First-principles data

Within MS-PBEl, the (001) surface of UCrO4 (space group P21/c) (10.7 Å film) (remark: doubtful: it includes the strain energy of another functional's geometry) is found to have a specific surface energy of 0.89 J/m2. The (100) surface of Y2IrSi2 (space group P4/mbm) (12.9 Å film) was studied in optB88-vdW (remark: doubtful: it includes the strain energy of another functional's geometry), where its specific surface energy equals 1.65 J/m2. Within SevenNet-0 (machine-learned potential), the (11-20) surface of rhombohedral NiPtRu2 (space group R3m) (4.0 Å thick) is found to have a specific surface energy of 2.47 J/m2. Within HISS, the (100) surface of orthorhombic VTiO4 (space group Pmma) (7.6 Å thick) (remark: doubtful: it includes the strain energy of another functional's geometry) is found to have a specific surface energy of 0.90 J/m2. Within HSE03, the (100) surface of orthorhombic MgCa2O3 (space group Immm) (9.7 Å thick) (remark: doubtful: it includes the strain energy of another functional's geometry) is found to have a specific surface energy of 1.67 J/m2. Within LDA, the (110) surface of low-cristobalite AlPO4 (space group C2221) (10.2 Å film) (remark: doubtful: it includes the strain energy of another functional's geometry) is found to have a specific surface energy of 0.97 J/m2. The (110) surface of tetragonal ordered Mg0.2Cd0.8O (space group I4/mmm) (9.3 Å thick) was studied in SevenNet-0 (machine-learned potential), where its specific surface energy equals 0.46 J/m2. The (100) surface of monoclinic Mo2Nb6Ta (space group C2/m) (19.5 Å thick) was studied in r2SCAN, where its specific surface energy equals 2.94 J/m2. Within GAM, the (010) surface of monoclinic InSc2N3 (space group C2/c) (4.8 Å thick) (remark: doubtful: it includes the strain energy of another functional's geometry) is found to have a specific surface energy of 1.84 J/m2. Within MACE-MPA-0 (machine-learned potential), the (001) surface of tetragonal SnZrHf (space group P4/nmm) (7.9 Å thick) is found to have a specific surface energy of 0.99 J/m2. Within HSE12s+SOC, the (001) surface of monoclinic SnY2Te4 (space group C2/m) (6.8 Å thick) (remark: doubtful: it includes the strain energy of another functional's geometry) is found to have a specific surface energy of 0.97 J/m2. Within HSE06, the (11-20) surface of GaTi2C MAX phase (4.6 Å thick) (remark: doubtful: it includes the strain energy of another functional's geometry) is found to have a specific surface energy of 2.61 J/m2. The (101) surface of tetragonal AlRu3Ta2 (space group P4/mmm) (8.8 Å thick) was studied in AM05 (remark: doubtful: it includes the strain energy of another functional's geometry), where its specific surface energy equals 3.39 J/m2. The (11-20) surface of rhombohedral Pt2CoRh (space group R-3m) (8.1 Å thick) was studied in HSE06 (remark: doubtful: it includes the strain energy of another functional's geometry), where its specific surface energy equals 2.00 J/m2. Within HSEsol+SOC, the (001) surface of triclinic KGeTe3 (space group P-1) (19.6 Å thick) (remark: doubtful: it includes the strain energy of another functional's geometry) is found to have a specific surface energy of 0.30 J/m2. Within r2SCAN+rVV10, the (010) surface of Ni2Si (space group Pmmn) (3.8 Å film) is found to have a specific surface energy of 2.44 J/m2.